Simulation summary

Crystal	Symmetry	System	experiment	Theory	Remark	Result
Zr₂CoAl₈	P4/mmm	-	-	MS-PBEl	-	density of states within about 0.4 eV of the Fermi level 0.356 states/eV per atom
Ca₃Ni₇SiGe	R3m	-	-	optB88-vdW	doubtful: it includes the strain energy of another functional's geometry	formation energy -0.40 eV/atom
V₄InAlC₂	P6̄m2	-	-	DFT-PBEsol	-	density of states within about 0.4 eV of the Fermi level 0.600 states/eV per atom
IrGe	Pnma	(100) slab, 5.6 Å thick	-	DFT-PBEsol	doubtful	density of states within about 0.2 eV of the Fermi level 0.772 states/eV per atom
PtZn₃	I4/mmm	(100) slab, 9.3 Å thick	-	v2-sregTM	-	density of states within about 0.2 eV of the Fermi level 0.278 states/eV per atom
Na₂CdSTe	P3m1	N replacing S, x_N = 16.7%	-	PBEsol+D3	-	net spin moment of the cell 1 μB; largest spin moment on one atom 0.792 μB
NbPd₈	I4/mmm	-	-	SevenNet-l3i5 (machine-learned potential)	-	bulk modulus 187 GPa
SnGe₅Te₆	Cm	neutral Sn antisite on the Te site (site 5 of 6), 36-atom supercell, elemental reference states	-	DFT-PBEsol	-	formation energy 1.20 eV
TaWMoSi₆	I4mm	-	-	PET-MAD-S 1.6 (machine-learned potential)	-	formation energy -0.39 eV/atom
Ga3AlAsSb3	P1	Ge substituting for Sb (site 2 of 3), 1 in 12	-	DFT-r2SCAN	-	lattice constant a 4.233 Å; lattice constant b 7.372 Å; lattice constant c 7.344 Å; mean distance from the doped site to its 4 nearest neighbours 2.469 Å; change in volume per atom -1.448 %
HgCrF₆	R3̄	Cd replacing Hg, sublattice concentration 1/4	-	revPBE0	-	calculated gap between filled and empty levels 3.628 eV; net spin moment of the cell 8 μB; largest spin moment on one atom 1.939 μB
Au4In5Sn3	I-42m	-	-	DFT-r2SCAN	-	lattice constant a 6.657 Å; lattice constant c 13.14 Å
PbO	P6₃mc	freestanding sheet, 2L	-	rVV10	doubtful	ionization potential 4.48 eV
Sc₄CNO₂	I4/mmm	-	-	SevenNet-0 (machine-learned potential)	-	lowest optical phonon at the zone centre (negative if imaginary) 166.4 cm⁻¹
FeCo₂Si₂	Pmma	-	-	DFT-r2SCAN	-	magnetic moment 0.57 μB/atom
TaW₄Mo₅	P4/mmm	(101) slab, 12.4 Å thick	-	DFT-r2SCAN	-	surface energy 3.77 J/m2
Sc₂Ga₃AlN₆	P2/m	neutral Sc vacancy, 24 atoms per supercell	-	DFT-PBEsol	doubtful: it relaxed to a cell whose proportions differ from the given one's by over 8%	calculated widest gap near the Fermi level 0.556 eV; calculated gap between filled and empty levels 0.000 eV
LaAlO₃	C2/c	-	La2Al2O6 (R-3c): formation enthalpy = -3588 kJ/mol (298 K)	DFT-HSE06	doubtful: it includes the strain energy of another functional's geometry	formation energy -3.39 eV/atom
La₈PtPd₅	I4̄	neutral La vacancy (next to 3 Pd), 28-atom supercell, elemental reference states	-	MACE-MPA-0 (machine-learned potential)	-	formation energy 1.59 eV
HfZr₃Pd₄Ge₄	Cm	-	-	PET-OMAD-S (machine-learned potential)	-	transverse speed of sound in a polycrystal 2.493 km/s; elastic Debye temperature 321.6 K
Ru2Ni3Cu2	R-3m	(11-20) surface, 6.5 Å film	-	r2SCAN+rVV10	-	work function 4.53 eV
Cd₇S₃Se₂Te₂	Imm2	Sb replacing Te, sublattice concentration 1/4	-	SevenNet-0 (machine-learned potential)	-	substitution energy 0.94 eV
Ag₂CdSiS₃Se	Cm	-	-	r2SCAN+rVV10	-	electron effective mass 0.19 m_e
Ta₄AlC₃ MAX phase	-	Cl replacing C (site 1 of 2), x_Cl = 4.17%	-	DFT-HSE06	-	density of states within about 0.4 eV of the Fermi level 0.263 states/eV per atom
Y₃AlN	Cmcm	neutral Y vacancy (14-fold site), 30-atom supercell, elemental reference states	-	DFT-HSE06	doubtful: it includes the strain energy of another functional's geometry	formation energy 2.89 eV
Gd₂Pd₆In	P3̄m1	-	-	LDA+U	-	density of states within about 0.4 eV of the Fermi level 0.368 states/eV per atom; spin polarisation near the Fermi level 5.34 %; largest spin moment on one atom 6.917 μB
Zr₂TaRh	P4/mmm	(110) slab, 9.3 Å thick	-	DFT-HSE06	-	density of states within about 0.2 eV of the Fermi level 0.641 states/eV per atom
Sc6NiGa5	Cmmm	(010) surface, 6.9 Å film	-	DFT-r2SCAN	-	mean distance to the nearest neighbour 2.832 Å; distance between the film's outermost nuclei 5.031 Å; shortest distance between two atoms 2.796 Å
TiTaPt₂Al₄	Pmm2	-	-	DFT-HSE06	-	density of states within about 0.4 eV of the Fermi level 0.503 states/eV per atom
ZrRuIn	-	(010) surface slab, approximately 12 Å in thickness, {001}-oriented in the parent tetragonal frame, cadmium in place of the outermost indium	-	HSE12s	-	calculated band gap 0.00 eV
SrPt₂B	P3₂12	P replacing B, sublattice concentration 1/9	-	DFT-HSE06	-	substitution energy -1.79 eV
Li₄OBr₂	I4/mmm	Zn replacing Li (10-fold site), sublattice concentration 1/36	-	DD-RSH-CAM	-	calculated widest gap near the Fermi level 4.396 eV; calculated gap between filled and empty levels 2.171 eV; net spin moment of the cell 1 μB; largest spin moment on one atom 0.174 μB